Within r²SCAN+rVV10, the reaction [C6H9]* + RuO4 → [C6H9]O2RuO2* at a full inhibitor layer of 1-hexyne (bound by BuCCH → C6H9* + ½ H2; 5.6 per nm²) on bare TiN(100) slab (surface cell area 1.78 nm²) (remark: not checked against measurements; other bonds change too) is found to have an energy change of reaction from isolated reactants to adsorbed products of -6.46 eV.
The reaction Hf(NMe2)4 → C8H23HfN4* + H* (by C-H scission; Hf(NMe2)4 = tetrakis(dimethylamido)hafnium) at a full inhibitor layer of p-toluidine (bound by toluidine → C7H8N* + ½ H2; 1.9 per nm²) on Ru(0001) (clean surface) (surface cell area 1.57 nm²) was studied in optB88-vdW//r²SCAN+rVV10 (remark: not checked against measurements), where its energy change of reaction from isolated reactants to adsorbed products equals -0.02 eV.
Within r²SCAN+rVV10, the reaction O-H* + ZrCp(NMe2)3 → O-Zr(C5H5)(NMe2)2* + HNMe2 (ZrCp(NMe2)3 = (cyclopentadienyl)tris(dimethylamido)zirconium) at a full inhibitor layer of (dimethylamino)trimethylsilane (bound by SiMe3(NMe2) + H* → SiC3H9* + C2H7N; 2.5 per nm²) on OH-terminated amorphous HfO₂ (6.7 OH nm⁻²) (surface cell area 1.19 nm²) (remark: not checked against measurements; a surface atom is drawn up, over an unknown barrier; one patch of a glass that a learned potential made; other bonds change too) is found to have a ΔE_r for non-interacting reactants going to non-interacting products of 0.31 eV.
The reaction Ru(EtCp)2 → C14H17Ru* + H* (by C-H scission; Ru(EtCp)2 = bis(ethylcyclopentadienyl)ruthenium) at a full inhibitor layer of butyltrihydroxysilane (bound by Si(nBu)(OH)3 → SiC4H11O3* + ½ H2; 5.4 per nm²), less one molecule per cell, on Cu(111) (clean surface) (surface cell area 1.48 nm²) was studied in rev-vdW-DF2//r²SCAN+rVV10 (remark: not checked against measurements; the inhibitors move aside, over an unknown barrier; the reference layer relaxed to a lower form), where its energy change of reaction from isolated reactants to adsorbed products equals 2.51 eV.
The reaction Ru(cymene)(chd·H)* + H2 → Ru(chd·H)(H2)* + cymene (with further changes of bonds) on Si(100)-(2×1), with one H on each dimer atom, carrying the product of Si-H* + Ru(cymene)(chd) → Si-Ru(cymene)(chd·H)* (1.18 nm² cell) was studied in HSE06-D3(BJ)//r²SCAN+rVV10 (remark: not checked against measurements; other bonds change too; the gaseous product is hardly bound there; the precursor's own reaction is doubtful), where its energy change of reaction from isolated reactants to adsorbed products equals 0.23 eV.
The reaction F* + Hf(MeCp)2Me(OMe) → Me* + Hf(MeCp)2F(OMe) (Hf(MeCp)2Me(OMe) = methoxo(methyl)bis(methylcyclopentadienyl)hafnium) on amorphous Al2O3 with 7.2 F per nm² (2.22 nm² cell) was studied in optB88-vdW//r²SCAN+rVV10 (remark: not checked against measurements; one patch of a glass that a learned potential made; the slab has a lower form), where its energy change of reaction from isolated reactants to adsorbed products equals -1.44 eV.
The reaction Si-H* + MoF6 → Si-MoF5* + HF on hydrogen-terminated 4H-SiC(0001) surface with one H bonded to each topmost Si (surface cell area 0.98 nm²) was studied in r²SCAN+rVV10 (remark: not checked against measurements; on the hexagonally stacked one of this polytype's two terraces), where its energy change of reaction from isolated reactants to adsorbed products equals 1.46 eV, its ΔE_r for non-interacting reactants going to non-interacting products equals 1.69 eV and its desorption energy of the gaseous by-product equals 0.23 eV.
Within r²SCAN+rVV10, the reaction [C6H6N]* + MoO2Cl2 → Cl* + [C6H6N]MoO2Cl at a full inhibitor layer of aniline (bound by aniline → C6H6N* + ½ H2; 4.3 per nm²) on bare NiAl(110) (0.92 nm² cell) (remark: not checked against measurements) is found to have an energy change of reaction from isolated reactants to adsorbed products of -1.73 eV and a ΔE_r for non-interacting reactants going to non-interacting products of -0.13 eV.
Within rev-vdW-DF2//r²SCAN+rVV10, the reaction Si-H* + GeCl4 → Si-GeCl3* + HCl on Si0.5Ge0.5(100)-(2×1), with one H on each dimer atom (1.22 nm² cell) (remark: not checked against measurements; one random arrangement of the alloy; other bonds change too) is found to have an energy change of reaction from isolated reactants to adsorbed products of -0.49 eV, a ΔE_r for non-interacting reactants going to non-interacting products of -0.38 eV and a desorption energy of the gaseous by-product of 0.12 eV.
Within rev-vdW-DF2//r²SCAN+rVV10, the reaction O-H* + Ru(EtCp)2 → O-Ru(EtCp)* + EtCpH (Ru(EtCp)2 = bis(ethylcyclopentadienyl)ruthenium) at a full inhibitor layer of butylphosphonic acid (bound by BuPO3H2 + OH* → PC4H10O3* + H2O; 3.4 per nm²), less one molecule per cell, on a-MoO₃ surface (4.1 OH nm⁻²) representing the native oxide of molybdenum (surface cell area 1.46 nm²) (remark: not checked against measurements; a spectator ligand has slipped on or left its metal; a structure isn't fully relaxed; one patch of a glass that a learned potential made; the reference layer relaxed to a lower form) is found to have an energy change of reaction from isolated reactants to adsorbed products of 1.34 eV.
Within r²SCAN+rVV10, the reaction Ru(EtCp)2 → Ru(EtCp)* + EtCp* (Ru(EtCp)2 = bis(ethylcyclopentadienyl)ruthenium) on Co(0001) precovered with one monolayer of H in threefold fcc hollows (surface cell area 0.84 nm²) (remark: not checked against measurements) is found to have an energy change of reaction from isolated reactants to adsorbed products of 0.38 eV.
The reaction N-H* + HfCp(NMe2)3 → N-Hf(C5H5)(NMe2)2* + HNMe2 (HfCp(NMe2)3 = (cyclopentadienyl)tris(dimethylamido)hafnium) on β-Si₃N₄(0001) with 6.0 Si-H/nm² and 6.0 NH/nm² (surface cell area 1.50 nm²) was studied in rev-vdW-DF2//r²SCAN+rVV10 (remark: not checked against measurements; the gaseous product is hardly bound there), where its energy change of reaction from isolated reactants to adsorbed products equals 0.63 eV.
Within ωB97M-V//r²SCAN+rVV10, the reaction [C7H5O2]* + HfCl4 → Cl* + [C7H5O2]HfCl3 at a full inhibitor layer of benzoic acid (bound by PhCOOH + OH* → C7H5O2* + H2O; 3.4 per nm²) on OH-terminated amorphous SiO₂ (4.1 OH nm⁻²) (surface cell area 1.45 nm²) (remark: not checked against measurements; one patch of a glass that a learned potential made; the slab has a lower form) is found to have an energy change of reaction from isolated reactants to adsorbed products of -0.52 eV and a ΔE_r for non-interacting reactants going to non-interacting products of 0.42 eV.
Within rev-vdW-DF2//r²SCAN+rVV10, the reaction MoO2Cl2 → MoO2Cl* + Cl* at a full inhibitor layer of phenylphosphonic acid (bound by PhPO3H2 → PC6H6O3* + ½ H2; 2.0 per nm²), less one molecule per cell, on Mo(110) (clean surface) (surface cell area 1.54 nm²) (remark: not checked against measurements) is found to have an energy change of reaction from isolated reactants to adsorbed products of -4.76 eV.
The reaction O-H* + Mo(NMe2)4 → O-Mo(NMe2)3* + HNMe2 (Mo(NMe2)4 = tetrakis(dimethylamido)molybdenum) on amorphous WO₃ slab with a surface OH density of 4.1 per nm², modeling the native oxide on tungsten (surface cell area 1.46 nm²) was studied in HSE06-D3(BJ)//r²SCAN+rVV10 (remark: not checked against measurements; its electronic state is in doubt; one patch of a glass that a learned potential made), where its energy change of reaction from isolated reactants to adsorbed products equals -2.34 eV, its ΔE_r for non-interacting reactants going to non-interacting products equals -1.49 eV, its net reaction energy with reactants and products at infinite separation and the surface annealed equals -1.56 eV and its desorption energy of the gaseous by-product equals 0.85 eV.
The reaction Ru(tmm)(CO)3 → C7H5O3Ru* + H* (by C-H scission; Ru(tmm)(CO)3 = tricarbonyl(trimethylenemethane)ruthenium) at a full inhibitor layer of aniline (bound by aniline → C6H6N* + ½ H2; 2.7 per nm²) on W(110) (clean surface) (surface cell area 1.48 nm²) was studied in r²SCAN+rVV10 (remark: not checked against measurements), where its energy change of reaction from isolated reactants to adsorbed products equals 0.26 eV.